DFT results

Compound & Symmetry & System & Method & Result \\
\hline
Be2Ge2SbAs3 & C2 & - & r²SCAN & mass density 5.01 g/cc; formation energy with respect to competing phases 24 meV atom⁻¹; cohesive energy (E$_{coh}$) 3.47 eV atom⁻¹ \\
Ni$_{3}$CdN & Pm$\bar{3}$m & - & r²SCAN & net magnetic moment μ 0.00 Bohr magnetons per atom \\
Mg$_{3}$RuW$_{4}$O$_{16}$ & P2/c & (010) face, on: cation & r²SCAN+U & O adsorption energy at a metal or metalloid cation site -0.17 eV \\
TlY$_{2}$CuO$_{4}$ & P$\bar{3}$m1 & - & HSEsol & calculated energy band gap 1.78 eV \\
Pt4InGe3 & Cmc21 & - & r²SCAN & net magnetic moment μ 0.00 Bohr magnetons per atom \\
SnGe$_{8}$ & P$\bar{3}$ & (01$\bar{1}$2) face & r²SCAN+rVV10 & surface energy σ 1.19 J/m² \\
CuAlGeSiP4 & Pc & - & r²SCAN & volume per atom 18.9 Å³/atom \\
LaPt$_{2}$Si & I4$_{1}$/amd & (118) face & r²SCAN & surface energy σ 1.19 J/m² \\